Simulation summary

## Mg2Zn2SSe3 in P3m1, no. 156, +1% uniaxial strain along [11-20]
DFT-PBEsol results
strain energy per atom: 0.406 meV atom⁻¹
uniaxial normal stress (compression negative): 0.555 GPa

## Sr2CaGaN3 in P4/mmm, no. 123, +5.4% shear strain between [110] and [001]
DFT-PBEsol results
strain energy per atom: 5.370 meV atom⁻¹
τ: 1.791 GPa

## Al2AsSb in I-42d, +1.2% biaxial strain in the (001) plane
DFT-r2SCAN results
strain energy per atom: 2.326 meV atom⁻¹
mean in-plane normal stress in the tension-positive convention: 1.179 GPa

## CsNaPdH2 in I4mm, no. 107, +1.5% biaxial strain in the (001) plane
DFT-r2SCAN results
strain energy per atom: 1.171 meV atom⁻¹
mean in-plane normal stress in the tension-positive convention: 0.544 GPa

## ordered PbSe0.2Te0.8 in C2/m, no. 12, +1% biaxial strain in the (010) plane
GFN1-xTB (tight binding) results
strain energy per atom: 3.157 meV atom⁻¹
mean in-plane normal stress in the tension-positive convention: 1.703 GPa

## beta-silicon nitride, -0.75% uniaxial strain along [11-20]
DFT-PBEsol results
strain energy per atom: 0.571 meV atom⁻¹
uniaxial normal stress (compression negative): -2.320 GPa

## orthorhombic bismuth metasilicate in Cmc21, no. 36, -3% uniaxial strain along [100], other dimensions held
r2SCAN+D3(BJ)-ATM+SOC results
strain energy per atom: 5.185 meV atom⁻¹
uniaxial normal stress (compression negative): -4.085 GPa

## Ba2CdB2O6 in C2/m, +1% uniaxial strain along [010]
r2SCAN+rVV10 results
strain energy per atom: 0.699 meV atom⁻¹
uniaxial normal stress (compression negative): 1.672 GPa

## ordered GeS0.5Te0.5 in Cm, no. 8, -0.5% biaxial strain in the (001) plane
DFT (LDA) results
strain energy per atom: 0.288 meV atom⁻¹
mean in-plane normal stress in the tension-positive convention: -0.414 GPa

## CuZn3Te4 in P-43m, no. 215, -1% biaxial strain in the (110) plane
DFT-HSE06 results
strain energy per atom: 1.229 meV atom⁻¹
mean in-plane normal stress in the tension-positive convention: -0.723 GPa

## ordered Sn0.1Ge0.3Si0.6 in I-4m2, no. 119, -3% uniaxial strain along [110]
PET-MAD-S 1.6 (machine-learned potential) results
strain energy per atom: 5.148 meV atom⁻¹
uniaxial normal stress (compression negative): -2.439 GPa

## tetradymite-type Bi2Se2Te, -1.5% biaxial strain in the (0001) plane
SCAN+rVV10 results
strain energy per atom: 3.711 meV atom⁻¹
mean in-plane normal stress in the tension-positive convention: -1.247 GPa

## Ga2SSe2 in Imm2, no. 44, +1% biaxial strain in the (001) plane
PET-OMat-S (machine-learned potential) results
strain energy per atom: 1.081 meV atom⁻¹
mean in-plane normal stress in the tension-positive convention: 0.676 GPa

## Ca3WO6 in C2/m, -1.5% uniaxial strain along [100]
DFT-PBEsol results
strain energy per atom: 1.773 meV atom⁻¹
uniaxial normal stress (compression negative): -2.929 GPa

## ordered Mg0.5Zn0.5Te in P-4m2, no. 115, +1.5% biaxial strain in the (100) plane
DFT-PBEsol results
strain energy per atom: 2.876 meV atom⁻¹
mean in-plane normal stress in the tension-positive convention: 1.140 GPa

## L21 ZrPd2Al, +3% biaxial strain in the (001) plane, other dimensions held
MACE-MPA-0 (machine-learned potential) results
strain energy per atom: 24.62 meV atom⁻¹
mean in-plane normal stress in the tension-positive convention: 7.255 GPa

## Hf2SnSSe5 in Cm, +3% uniaxial strain along [010], other dimensions held
rVV10 results
strain energy per atom: 7.141 meV atom⁻¹
uniaxial normal stress (compression negative): 2.858 GPa

## wolframite-type indium vanadate, -0.75% biaxial strain in the (100) plane
DFT-r2SCAN results
strain energy per atom: 1.003 meV atom⁻¹
mean in-plane normal stress in the tension-positive convention: -1.960 GPa

## ordered LiSe0.75S0.25 in P3m1, no. 156, +1.8% shear strain between [0001] and [11-20]
DFT-PBEsol results
strain energy per atom: 0.185 meV atom⁻¹
τ: 0.184 GPa

## Rb2AuCl in Cmcm, no. 63, -1.2% uniaxial strain along [010]
DFT-r2SCAN results
strain energy per atom: 0.442 meV atom⁻¹
uniaxial normal stress (compression negative): -0.327 GPa

## Pb2Sb2O4BrCl in Amm2, no. 38, +0.8% uniaxial strain along [001]
CHGNet 0.3.0 (machine-learned potential) results
remark: doubtful: it relaxed to a cell whose proportions differ from the given one's by over 8%
strain energy per atom: 0.084 meV atom⁻¹
uniaxial normal stress (compression negative): 0.168 GPa

## ZrSn2S2Se4 in P3m1, no. 156, -1.2% uniaxial strain along [0001]
DFT (LDA) results
strain energy per atom: 0.542 meV atom⁻¹
uniaxial normal stress (compression negative): -0.443 GPa

## cuprite copper(I) oxide, +3% shear strain between [110] and [001]
PET-OMat-S+D3(BJ) (machine-learned potential) results
strain energy per atom: -0.047 meV atom⁻¹
τ: -0.467 GPa

## B2PAs in P-4m2, no. 115, -1.5% biaxial strain in the (100) plane
GFN1-xTB (tight binding) results
strain energy per atom: 6.987 meV atom⁻¹
mean in-plane normal stress in the tension-positive convention: -6.094 GPa